DFT results

Formula & Symmetry & System & Theory & Remark & Highest optical phonon frequency at Γ [cm⁻¹] \\
\hline
CoCu3Pt4 & P4/mmm & - & EAM (force field) & without LO-TO splitting & 244 \\
Cu2TeS & Cmc21 & - & MACE-MPA-0 (machine-learned potential) & without LO-TO splitting & 281 \\
Ba-Cu-In compound Ba2Cu6In & P-3m1, no. 164 & - & PBEsol & without LO-TO splitting & 167 \\
barium yttrium oxide Ba7Y3O2 & Cmmm, no. 65 & - & r2SCAN & doubtful: it relaxed to a cell whose proportions differ from the given one's by over 8%; without LO-TO splitting & 176 \\
Li2HCl & R-3m, no. 166 & (0001) in-plane biaxial strain of +2% & PBEsol & without LO-TO splitting & 736 \\
Nb-Ag compound NbAg8 & I4/mmm, no. 139 & - & r2SCAN & without LO-TO splitting & 172 \\
lanthanum chromium oxide LaCrO3 & Imma, no. 74 & - & MACE-MPA-0 (machine-learned potential) & without LO-TO splitting & 643 \\
Kr & P63/mmc, no. 194 & - & rVV10 & without LO-TO splitting & 65 \\
BAlPSb & P-4m2, no. 115 & - & PBEsol & without LO-TO splitting & 591 \\
nickel platinum silicide Ni5PtSi3 & Amm2, no. 38 & - & MACE-MPA-0 (machine-learned potential) & without LO-TO splitting & 394 \\
Fe-Au-Pd-Ni compound Fe2AuPdNi4 & P4/mmm, no. 123 & - & LDA & without LO-TO splitting & 261 \\
In2B2PSb3 & P-4m2 & - & N12 & without LO-TO splitting & 532 \\